compound, symmetry, method, remark, enthalpy of mixing ΔH_mix from the P-62m end members Pd2Ge and Ni2Ge [meV/atom]
orthorhombic Ni2Pd4Ge3, Amm2, optB86b-vdW, doubtful: it includes the strain energy of another functional's geometry, 71.85